Computed values

According to r2SCAN, Sr2PtGe3 (Pmm2) has a Pt-site Vzz of 21.2 ×10²¹ V/m² and a platinum electric field gradient (EFG) asymmetry parameter of 0.32.
At the r2SCAN level, Y6Rh5Au (Cmmm) shows an Au-site Vzz of 1.25 ×10²¹ V/m², a gold electric field gradient (EFG) asymmetry parameter of 0.38, a magnitude of CQ(Au) of 16.5 MHz and an Au NQR frequency ν_NQR (highest line) of 8.48 MHz.
According to r2SCAN, double perovskite OsSm2LiO6 has an Os-site Vzz of 3.68 ×10²¹ V/m² and an osmium electric field gradient (EFG) asymmetry parameter of 0.71.
According to r2SCAN, HfPt9Zn2 (P4/mmm) has a Hf-site Vzz of -2.21 ×10²¹ V/m², a magnitude of CQ(Hf) of 180 MHz and a Hf NQR frequency ν_NQR (highest line) of 38.5 MHz.
At the r2SCAN level, AuCo2V2 (P4/mbm) shows an Au-site Vzz of 12.2 ×10²¹ V/m², a gold electric field gradient (EFG) asymmetry parameter of 0.00, a magnitude of CQ(Au) of 161 MHz and an Au NQR frequency ν_NQR (highest line) of 80.5 MHz.
According to r2SCAN, La2PtIn (Cmcm) has a Pt-site Vzz of -42.8 ×10²¹ V/m² and a platinum electric field gradient (EFG) asymmetry parameter of 0.11.
At the r2SCAN+rVV10 level, PaHg2Tl3Se6 (C2/m) shows a Hg-site Vzz of -45.3 ×10²¹ V/m², a mercury electric field gradient (EFG) asymmetry parameter of 0.01, a magnitude of CQ(Hg) of 424 MHz, a Hg NQR frequency ν_NQR (highest line) of 212 MHz and a protactinium electric field gradient (EFG) asymmetry parameter of 0.23.
At the r2SCAN level, InMgBa6 (I4/mmm) shows a Mg-site Vzz of -0.65 ×10²¹ V/m², a magnesium electric field gradient (EFG) asymmetry parameter of 0.00, a magnitude of CQ(Mg) of 3.15 MHz, a Mg NQR frequency ν_NQR (highest line) of 0.944 MHz, an In-site Vzz of -0.71 ×10²¹ V/m² and an indium electric field gradient (EFG) asymmetry parameter of 0.00.